Simulation summary

DFT-PBEsol gives BiMnRh in F-43m, cubic a mean atomic volume of 20 Å³ per atom.